Computed values

## monoclinic SnAl₂ZnN₄ [No. 8]
HSE06 results
density: 5.161 g/cm³
mean distance to the nearest neighbour: 1.933 Å
lattice constant a: 10.44 Å
lattice constant b: 6.480 Å
lattice constant c: 7.649 Å
β of the conventional cell: 133.0 °

## triclinic Sc₄AsTeSe₃ [No. 2], ordering with P1̄ symmetry, 39% of pairs unlike
r²SCAN results
density: 4.856 g/cm³
mean distance to the nearest neighbour: 2.676 Å
lattice constant a: 6.729 Å
lattice constant b: 6.773 Å
lattice constant c: 10.40 Å

## orthorhombic Sn₃SiO [No. 63]
r²SCAN results
density: 6.477 g/cm³
mean distance to the nearest neighbour: 2.545 Å
lattice constant a: 3.874 Å
lattice constant b: 11.77 Å
lattice constant c: 9.003 Å
mean distance from the Sn site to its 2 nearest neighbours: 2.547 Å

## orthorhombic Lu₂SeO₅ [No. 39]
r2SCAN+D3(BJ) results
density: 7.782 g/cm³
mean distance to the nearest neighbour: 1.897 Å
lattice constant a: 10.53 Å
lattice constant b: 15.65 Å
lattice constant c: 5.272 Å
mean distance from the Lu site to its first shell of neighbours: 2.133 Å

## tetragonal NbZr₂HfS₈ [No. 139]
r²SCAN results
density: 4.976 g/cm³
mean distance to the nearest neighbour: 2.656 Å
lattice constant a: 6.187 Å
lattice constant c: 12.38 Å
mean distance from the S site to its 4 nearest neighbours: 2.680 Å

## Sr2NH [Fd-3m]
HSE06 results
density: 4.008 g/cm³
mean distance to the nearest neighbour: 2.646 Å
lattice constant a: 10.80 Å
mean distance from the H site to its 6 nearest neighbours: 2.827 Å

## tetragonal SnHgCu₂S₄ [No. 82]
PBEsol results
density: 5.688 g/cm³
mean distance to the nearest neighbour: 2.334 Å
lattice constant a: 5.503 Å
lattice constant c: 11.08 Å
mean distance from the S site to its 4 nearest neighbours: 2.394 Å
experimental value: SnHgCu2S4 (stannite, I-42m): density = 5.646 g/cm³ (300 K, X-ray)

## NbMoB2 [Amm2]
r²SCAN results
density: 8.062 g/cm³
mean distance to the nearest neighbour: 2.112 Å
lattice constant a: 3.121 Å
lattice constant b: 3.228 Å
lattice constant c: 8.607 Å
mean distance from the Nb site to its 6 nearest neighbours: 2.382 Å

## A15 PbV₃
r²SCAN results
density: 9.617 g/cm³
mean distance to the nearest neighbour: 2.569 Å
lattice constant a: 4.991 Å
mean distance from the Pb site to its 12 nearest neighbours: 2.790 Å
experimental value: a = 4.937 Å (A15)

## orthorhombic ordered GeSe₀.₅S₁.₅ [No. 26]
r²SCAN results
density: 4.136 g/cm³
mean distance to the nearest neighbour: 2.278 Å
lattice constant a: 6.812 Å
lattice constant b: 6.168 Å
lattice constant c: 6.124 Å
mean distance from the Ge site to its 8 nearest neighbours: 2.994 Å

## tetragonal FeMn [No. 129]
PBEsol results
density: 8.593 g/cm³
mean distance to the nearest neighbour: 2.383 Å
lattice constant a: 2.754 Å
lattice constant c: 5.646 Å
mean distance from the Fe site to its 14 nearest neighbours: 2.568 Å

## monoclinic Mg₂Pb₃GeSn₂S₈ [No. 12]
HSE06 results
density: 5.556 g/cm³
mean distance to the nearest neighbour: 2.783 Å
lattice constant a: 13.91 Å
lattice constant b: 8.037 Å
lattice constant c: 8.081 Å
β of the conventional cell: 125.1 °